Simulation summary

When In8SbAs7 in F-43m is calculated with r2SCAN+rVV10, the shear modulus is 27 GPa and the Young's modulus is 71 GPa.
We ran r²SCAN on Ta4Fe3 in P6/mmm and found that its shear modulus is 106 GPa and its Young's modulus is 270 GPa.
When Sr8Y4CuW3O24 in P-1 is calculated with r2SCAN+U+rVV10, the shear modulus is 67 GPa and the Young's modulus is 172 GPa.
In the lab, Ta (Im-3m) shows a shear modulus of 69.2 GPa (bcc, polycrystal, 298 K) and a Young's modulus of 180 GPa (grade Ta-GS). We ran r²SCAN on Ta in Im-3m and found that its shear modulus is 66.4 GPa and its Young's modulus is 180 GPa.
When CsCO2F in P21/m is calculated with r²SCAN, the shear modulus is 4 GPa and the Young's modulus is 10 GPa.
When TaCoNi2 in Pmmn is calculated with r²SCAN, the shear modulus is 99 GPa and the Young's modulus is 261 GPa.
We ran r²SCAN on Cu3Ni4ZrO12 in Im-3 and found that its shear modulus is 91 GPa and its Young's modulus is 243 GPa.
We ran r²SCAN on Ir6Sn5B2 in P-62m and found that its shear modulus is 72 GPa and its Young's modulus is 193 GPa.
We ran r²SCAN on Ni4Ir3 in I4/mmm and found that its shear modulus is 135 GPa and its Young's modulus is 345 GPa.
We ran r²SCAN on Zr2Ti3Ge4 in Pnma and found that its shear modulus is 95 GPa and its Young's modulus is 233 GPa.
We ran r²SCAN on CaZn2N2 in P-3m1 and found that its shear modulus is 90 GPa and its Young's modulus is 221 GPa.
We ran r²SCAN on ZrMnB4 in Pbam and found that its shear modulus is 205 GPa and its Young's modulus is 473 GPa.
When Ti3WN4 in Pm-3m is calculated with r²SCAN, the shear modulus is 172 GPa and the Young's modulus is 438 GPa.
When K2Ag2HfTe4 in C222 is calculated with r2SCAN+rVV10, the shear modulus is 9 GPa and the Young's modulus is 24 GPa.
We ran r²SCAN on Ba3Bi2O8 in R-3m and found that its shear modulus is 21 GPa and its Young's modulus is 56 GPa.
When Li8Fe4O11 in P1 is calculated with r2SCAN+U, the shear modulus is 61 GPa and the Young's modulus is 151 GPa.